First-principles data

gaseous CoF(CO)3 (name: tricarbonylfluorocobalt) was studied in r2SCAN-D4//ωB97X-D3(BJ) (remark: not checked against measurements; the double hybrid and the other functionals disagree; a ground state's spin is unsure), where its vertical electron affinity equals 1.32 eV.

Within PBE0-D3(BJ)/SMD//B3LYP-D4, the aqueous cleavage of the B-O bond of [B(OH)F2-OSiH3]⁻ (a cluster model of borosilicate glass) by water (3 further explicit waters, in pure water, dissociative path) (remark: this method missed its lab check) is found to have a Gibbs energy of the reactant complex relative to the separated reactants (25 °C) of 11.8 kJ/mol, a Gibbs energy of the intermediate relative to the separated reactants (with the bond broken and nothing in its place, 25 °C) of 79.8 kJ/mol and a Gibbs energy of the product complex relative to the separated reactants (25 °C) of 21.8 kJ/mol.

substitutional Nb at the Ru site 4.3 Å below the Al-terminated RuAl(100) surface was studied in rev-vdW-DF2, where its height of Nb above the clean surface's top atoms equals -4.36 Å, its displacement of Nb from the lattice site equals 0.06 Å, its distance from Nb to the nearest Ru equals 2.71 Å, its distance from Nb to the nearest Al equals 2.72 Å, its Bader charge of Nb equals 0.60 e and its largest displacement of a host atom equals 0.21 Å.

Within r2SCAN ΔSCF, a metal with a share of the trapped electrons at interstitial H (charge -1; with two electrons trapped on metals) in amorphous oxide with a metal composition of In:Ga:Zn = 2:2:1 (remark: not checked against measurements; a learned potential made the glass; without the cell's charged background, about 0.2 eV higher per unit of positive charge; some sites may ionize in a larger cell; some sites aren't minima in HSE06; some sites include a lasting rearrangement of the glass; most sites are probably less stable than at charge +1) is found to have a core-level Ga 2p binding-energy shift (relative to its element's mean in the defect-free film, mean over 10 sites where that is Ga) of -0.57 eV, a core-level Ga 2p binding-energy shift (relative to its element's mean in the defect-free film, lowest of 10 sites where that is Ga) of -0.79 eV, a core-level Ga 2p binding-energy shift (relative to its element's mean in the defect-free film, highest of 10 sites where that is Ga) of -0.41 eV, a core-level In 3d binding-energy shift (relative to its element's mean in the defect-free film, mean over 39 sites where that is In) of -0.39 eV, a core-level In 3d binding-energy shift (relative to its element's mean in the defect-free film, lowest of 39 sites where that is In) of -0.88 eV and a core-level In 3d binding-energy shift (relative to its element's mean in the defect-free film, highest of 39 sites where that is In) of 0.04 eV.